Computed values

According to r²SCAN+rVV10, the La2AlSb4 (1 1 1) surface [P-4m2, no. 115] (outermost layer a half-occupied layer of Al, subsurface La) has an electron work function of 3.50 eV.
At the DFT (r2SCAN) level, the B2 TiRh (1 1 0) surface [Pm-3m, no. 221] (outermost layer TiRh, subsurface TiRh) shows an electron work function of 4.18 eV.
At the DFT (r2SCAN) level, the La4Au3Ge (0 1 1) surface [Pmm2, no. 25] (outermost layer a half-occupied layer of Au, subsurface La, La and Ge) shows an electron work function of 2.78 eV.
According to DFT (r2SCAN), the Y8CoIn3 (10-11) surface [P6_3mc, no. 186] (outermost layer 2 In, subsurface 2 Y) has an electron work function of 3.52 eV.
At the DFT (r2SCAN) level, the (0001) surface of Sc5Te3 [P63/mcm] (ending in Sc3Te3 over 2 Sc) shows an electron work function of 3.39 eV.
According to DFT (r2SCAN), the V6C5 (0001) surface [P3_112, no. 151] (outermost layer a half-occupied layer of C, subsurface 3 V) has an electron work function of 5.41 eV.
At the DFT (r2SCAN) level, the (100) surface of Sr4YIn5 [P4/mmm] (ending in Sr4Y over 5 In) shows an electron work function of 2.66 eV.
According to DFT (r2SCAN), the Sc3Zr2Co2 (1 0 0) surface [C2/m, no. 12] (outermost layer Sc, subsurface Zr) has an electron work function of 3.60 eV.